First-principles data

Task: estimate the DFT-r2SCAN result for Ti₂SiN [P6₃/mmc].
Answer: formation energy -1.31 eV/atom

Q: What does r2SCAN+U give for monoclinic wolframite-type copper tungstate [P2/c]?
A: The net spin moment is 0.00 μB per atom.

Task: estimate the r2SCAN+rVV10 result for the (112) surface of AgMg2GaS4 [I-42m].
Answer: surface formation energy 0.87 J m⁻²

Task: estimate the r2SCANh result for Ta3O2 [Aem2].
Answer: volume per atom 14.2 A^3/atom

As measured, Cu2O (Pn-3m) has a thermal conductivity of 5.58 W/(m K) (cuprite, 299 K).
Q: What does DFT-HSE06 give for cuprite copper(I) oxide (temperature: 300)?
A: The largest principal value of the lattice thermal conductivity tensor at room temperature (HSE06, phonon BTE) is 8.02 W/m-K, the isotropic average of κl at room temperature in the absence of isotopic disorder (HSE06 Boltzmann transport calculation) is 8.15 W/m-K, the HSE06-BTE ratio of four-phonon to total scattering for heat-conducting modes at room temperature is 22.8 %, the Λ50 at room temperature (phonon BTE, HSE06) is 12.8 nm, the BTE-calculated a-axis lattice thermal conductivity κL at room temperature at the HSE06 level is 8.02 W/m-K and the lattice contribution to the thermal conductivity along b at room temperature (Boltzmann transport, HSE06 hybrid functional) is 8.02 W/m-K.

Q: What does PBEsol+DMFT at 600 K with no U on the anions give for manganese tellurite [Pnma]?
A: The optical absorption edge of the insulator at α = 5 μm⁻¹ from dynamical mean-field theory is 3.0 eV, the α_DMFT(λ = 633 nm) is 0.0 per μm, the R(633 nm) from DMFT is 17 %, the paramagnetic-phase gap from DMFT optics is 2.8 eV and the solar-weighted absorptance of the 200-nm-thick insulator film from dynamical mean-field theory is 6 %.

Task: estimate the r2SCAN+rVV10 result for Pt2Bi3Sb [Pm].
Answer: formation energy -0.32 eV/atom

Task: estimate the Boltzmann equation in r2SCAN result for Ca₂SnS₄ [Pnma].
Answer: coherence fraction κC/(κP + κC) at room temperature from r2SCAN BTE calculations 6.86 %, κph anisotropy ratio (max/min, 300 K, r2SCAN-BTE) 1.65, smallest principal value of the lattice thermal conductivity tensor at room temperature from the Boltzmann transport equation with r²SCAN 2.53 W/m-K, mean fractional phonon linewidth at room temperature from r²SCAN Boltzmann transport calculations 1.64 % and lattice thermal conductivity (κxx + κyy + κzz)/3 at room temperature in r2SCAN 3.47 W/m-K

Task: estimate the DFT-r2SCAN result for NaHgIn(112̄2) [P6̄m2].
Answer: surface formation energy 0.43 J m⁻²

As measured, Nd2O3 (Ia-3) has a refractive index of 1.93 (at 589 nm, cation coordination 6, mean if anisotropic).
Task: estimate the r2SCANh, of the electrons alone, at long wavelengths result for bixbyite neodymium(III) oxide.
Answer: optical birefringence 0.000 and refractive index (RI) 1.948

Q: What does DFT-r2SCAN give for ordered Ga₀.₁₂₅Al₀.₈₇₅N [Cm]?
A: The volume per atom is 10.5 A^3/atom.

Q: What does Meep, on r2SCAN give for B20 cobalt monosilicide?
A: The dense-line contrast of the mask is 97.6 % and the best focus (BF) difference between two pitches on the photomask is 5.6 nm.

Task: estimate the DFT-r2SCAN result for tantalum nitride(213̄0) [P6̄2m].
Answer: surface formation energy 3.07 J m⁻²

Q: What does HSE06+D3 give for AgPbI₃ [Cmc2₁]?
A: The net spin moment is 0.00 μB per atom.

Q: What does DFT-r2SCAN give for Na2ZnRhO4 [P2/m]?
A: The formation energy is -1.45 eV/atom.

Q: What does r2SCAN+D4 give for AsTeS2 [P1]?
A: The formation energy is -0.06 eV/atom.

Task: estimate the DFT-r2SCAN result for the (112) surface of NbNiSi [Pnma] (no spin).
Answer: work function Φ 4.59 eV

Task: estimate the DFT-r2SCAN result for Ca4HfN4 [P-1].
Answer: theoretical density 4.35 g/cm^3, formation energy with respect to competing phases -10 meV atom⁻¹ and crystal binding energy relative to isolated atoms 5.13 eV/atom

Task: estimate the DFT-r2SCAN result for aluminum arsenite [R3̄].
Answer: formation energy -2.29 eV/atom

Task: estimate the DFT-r2SCAN result for Rb₄CdBr₆(101̄1) [R3̄c].
Answer: surface formation energy 0.20 J m⁻²

Q: What does Boltzmann equation in PET-MAD, on a structure that the potential relaxed and DFT didn't give for Y₂O₂(O₂) [C2/m] (temperature: 300)?
A: The MLIP-BTE ⟨κ_lat⟩ at room temperature is 17.06 W/m-K, the BTE-calculated κ_latt in the direction of easiest heat flow at room temperature (ML interatomic potential) is 18.71 W/m-K, the lattice thermal conductivity along the least conductive direction at room temperature (BTE, machine-learned potential) is 14.43 W/m-K, the ratio of largest to smallest principal lattice thermal conductivity at room temperature from the phonon Boltzmann equation with a machine-learnt potential is 1.30, the MLIP-BTE average κ_lat at room temperature with no isotope scattering is 17.07 W/m-K and the phonon ⟨Γ/ω⟩ at room temperature (MLIP, BTE) is 1.17 %.

Q: What does r2SCAN0 give for NaLuGeO4 [Pnma]?
A: The calculated VBM–CBM gap is 6.72 eV.

Task: estimate the DFT-HSE06 result for beta-magnesium arsenide.
Answer: largest principal value of the lattice thermal conductivity tensor at room temperature (HSE06, phonon BTE) 2.11 W/m-K

Task: estimate the r2SCAN+rVV10 result for Sc₃Bi₂Te [C2/m].
Answer: G-modulus 40 GPa and elastic modulus 99 GPa

Task: estimate the DFT-r2SCAN result for AlRhO₃ [P6₃/mmc].
Answer: B0 242 GPa

Task: estimate the r2SCAN+rVV10 result for ordered Mg₀.₅Hg₀.₅Se [Pmn2₁].
Answer: G-modulus 15 GPa and elastic modulus 40 GPa

Task: estimate the DFT-r2SCAN result for LiZn₃Ga [Cmcm].
Answer: Ep,mid/Ep,max of the three principal plasma energies 0.88, solar-weighted absorptance of a planar surface 31 %, visible light transmittance of a film 200 nm thick 0.00 %, LSPR quality factor −ε′/ε″ (λ = 555 nm) 0.25, reflectance at 555 nm 67 % and difference in reflectivity between polarization directions at a wavelength of 555 nm 12 points

Q: What does DFT-r2SCAN give for orthorhombic Nd₂TiO₅(110)?
A: The surface formation energy is 0.95 J m⁻².

Task: estimate the DFT-r2SCAN result for Ba₄Ag₃Mn₂O₄S₄(101) [Ibam].
Answer: surface formation energy 0.61 J m⁻²

Task: estimate the r2SCANh result for CaBiTaO₅ [P2₁/c].
Answer: calculated VBM–CBM gap 3.78 eV

Task: estimate the r2SCAN+U result for NiPt₃O₆ [Cmmm].
Answer: G-modulus 75 GPa and elastic modulus 202 GPa

Q: What does DFT-r2SCAN give for Li₂MnSnSe₄ [Pc] (remark: without LO-TO splitting)?
A: The highest Γ-point phonon frequency is 344 cm^-1.